| formula | space group | system | functional | remark | result |
|---|---|---|---|---|---|
| Ru-Al compound RuAl | #221 | Ir impurity, chemical potentials bounded by the elemental phases or spontaneous vacancy formation, competing compounds not considered | PBEsol on r²SCAN geometries | the same calculation in r2SCAN missed its lab check; this route is in doubt | equilibrium activation energy Q for diffusion via Al vacancies in the Ru-rich limit, measured from its lowest-energy site 7.31 eV; equilibrium activation energy for diffusion by the Al vacancy mechanism, relative to its most stable site (Al-rich limit) 11.07 eV |
| OsAl | Pm-3m | dissolved Fe, rich limits set by the pure elements or spontaneous vacancies, ignoring other compounds | RPBE on r²SCAN geometries | the same calculation in r2SCAN missed its lab check | equilibrium activation energy Q for diffusion via Al vacancies in the Os-rich limit, measured from its lowest-energy site 6.15 eV; equilibrium activation energy for diffusion by the Al vacancy mechanism, relative to its most stable site (Al-rich limit) 8.21 eV |
| Al3Sc | Pm-3m | dissolved Cd, rich limits set by the pure elements or spontaneous vacancies, ignoring other compounds | RPBE on r²SCAN geometries | the same calculation in r2SCAN missed its lab check | equilibrium activation energy for diffusion by the Al vacancy mechanism, relative to its most stable site (Al-rich limit) 2.25 eV; equilibrium activation energy Q for diffusion via Al vacancies in the Sc-rich limit, measured from its lowest-energy site 1.67 eV |
| Nb-Al compound NbAl₃ | #139 | Re impurity, chemical potentials bounded by the elemental phases or spontaneous vacancy formation, competing compounds not considered | r2SCAN | this method missed its lab check; this route is in doubt | equilibrium activation energy Q for diffusion via Al vacancies in the Nb-rich limit, measured from its lowest-energy site 2.88 eV; equilibrium activation energy for diffusion by the Al vacancy mechanism, relative to its most stable site (Al-rich limit) 6.09 eV |
| Ni-Al compound Ni₂Al₃ | #164 | Sb impurity, chemical potentials bounded by the elemental phases or spontaneous vacancy formation, competing compounds not considered | PBEsol on r²SCAN geometries | the same calculation in r2SCAN missed its lab check; this route is in doubt | equilibrium activation energy Q for diffusion via Al vacancies in the Ni-rich limit, measured from its lowest-energy site 2.58 eV; equilibrium activation energy for diffusion by the Al vacancy mechanism, relative to its most stable site (Al-rich limit) 3.62 eV |
| Ti-Al compound TiAl₃ | #139 | Re impurity, chemical potentials bounded by the elemental phases or spontaneous vacancy formation, competing compounds not considered | PBEsol on r²SCAN geometries | the same calculation in r2SCAN missed its lab check; this route is in doubt | equilibrium activation energy Q for diffusion via Al vacancies in the Ti-rich limit, measured from its lowest-energy site 2.75 eV; equilibrium activation energy for diffusion by the Al vacancy mechanism, relative to its most stable site (Al-rich limit) 5.31 eV |
| Sc-Al compound ScAl | #221 | Co impurity, chemical potentials bounded by the elemental phases or spontaneous vacancy formation, competing compounds not considered | r2SCAN | this method missed its lab check; this route is in doubt | equilibrium activation energy Q for diffusion via Al vacancies in the Sc-rich limit, measured from its lowest-energy site 3.29 eV; equilibrium activation energy for diffusion by the Al vacancy mechanism, relative to its most stable site (Al-rich limit) 4.33 eV |
| Au-Al compound AuAl₂ | #225 | Li impurity, chemical potentials bounded by the elemental phases or spontaneous vacancy formation, competing compounds not considered | PBEsol on r²SCAN geometries | the same calculation in r2SCAN missed its lab check | equilibrium activation energy Q for diffusion via Al vacancies in the Au-rich limit, measured from its lowest-energy site 2.18 eV; equilibrium activation energy for diffusion by the Al vacancy mechanism, relative to its most stable site (Al-rich limit) 2.86 eV |